Within the study of a defect (r2SCAN, against HSE06's band edges), a substitutional Te impurity at the I site in I3 Rb1 Tl2 (P-3m1) is found to have a defect formation energy for a midgap Fermi level, minimized over the allowed atomic chemical potentials of 0.45 eV. Within DFT-HSE06, K9Al3H4F14 (P21/c) is found to have a calculated direct gap Eg^dir of 5.11 eV. Within DFT-r2SCAN, Cs3NaW2S8 (P-3m1) is found to have a ρ of 3.81 g/cc, a signed distance to the hull of all other phases (positive above) of 7 meV/atom and a cohesive energy Ec of 4.21 eV per atom. As7 Hg6 Mo1 P7 (R3) was studied in r2SCAN+rVV10, where its bulk elastic modulus equals 27 GPa.